Q: What does transition-state theory on rev-vdW-DF2//r2SCAN+rVV10 give for the reaction [C2H6N]* + Ru(EtCp)2 → EtCp* + [C2H6N]Ru(EtCp) (Ru(EtCp)2 = bis(ethylcyclopentadienyl)ruthenium) at a full inhibitor layer of bis(dimethylamino)dimethylsilane (bound by SiMe2(NMe2)2 → SiC4H12N* + C2H6N*; 1.3 per nm²) on clean W(110) (1.48 nm² slab cell, gas phase at 10 Pa) (remark: not checked against measurements; from a constrained structure, not a true saddle; the final products' energy is unknown; with estimated vibrations)?
A: The log10 of the net rate per site in s⁻¹, ignoring competing reactions (150 °C) is -48.8, the log10 of the net rate per site in s⁻¹, ignoring competing reactions (250 °C) is -39.9 and the log10 of the net rate per site in s⁻¹, ignoring competing reactions (350 °C) is -33.7.

Q: What does DFT (r2SCAN) give for N vacancy close to the GaN(11̄00)/SiO₂ interface (in the GaN, 0.6 Å away from interface 2, site bonded to 3 gallium and 1 silicon atoms) (remark: one site in one model; one charge is only metastable; the defect moves or rebonds away from this site; the same calculation in HSE06 missed its lab check)?
A: The transition level above valence band of GaN (+1/0) is 2.52 eV, the transition level above valence band of GaN (+1/-1) is 2.50 eV and the transition level above valence band of GaN (0/-1) is 2.49 eV.